DFT results

compound & symmetry & case & method & remark & result \\
\hline
Fe$_2$Pt$_2$Rh$_3$ & C2/m, No. 12 & at the lattice parameters of Ir$_2$Rh$_3$Pt$_2$ & HSE06 hybrid DFT & - & near-Fermi-level density of states (DOS, window half-width ≈ 0.2 eV) 0.421 states/eV per atom; degree of spin polarisation around E$_F$ -14.90 %; maximum spin magnetic moment on a single atom 3.675 Bohr magnetons \\
In7N3Sb2As2 & P1 & at 1 GPa & r2SCAN meta-GGA & - & volume strain ε$_V$ -1.296 % \\
AuS$_4$Sn$_2$Y & P2/m, No. 10 & - & SevenNet-l3i5 (machine-learned potential) & - & V/N 23.3 Å^3/atom \\
TaNbCo3Al3 & P4mm & - & MACE-MPA-0 (machine-learned potential) & - & elastic constant C$_{44}$ 93.40 GPa; Poisson's ratio (Hill) 0.319; longitudinal wave velocity of the polycrystalline aggregate 5.751 km s⁻¹; isotropic aggregate V$_S$ 2.968 km s⁻¹; Debye temperature (elastic) 411.1 K \\
Ta2TiMoSi4 & Pmm2 & - & r2SCAN meta-GGA & - & first-shell Mo bond distance (max.) 2.583 Å \\
Co$_2$CuPd$_2$ & I4mm, No. 107 & - & AM05 & - & near-Fermi-level density of states (DOS, window half-width ≈ 0.2 eV) 0.831 states/eV per atom; degree of spin polarisation around E$_F$ -53.90 %; maximum spin magnetic moment on a single atom 1.773 Bohr magnetons \\
BiTiZr & P4/nmm, No. 129 & - & r2SCAN meta-GGA & without LO-TO splitting & highest phonon wavenumber at q = 0 (without LO–TO splitting) 222 cm-1 \\
Br$_5$ClCrCs$_2$ & I4mm, No. 107 & magnetic ordering: ferromagnetic & HSEsol & - & maximum spin magnetic moment on a single atom 2.338 Bohr magnetons \\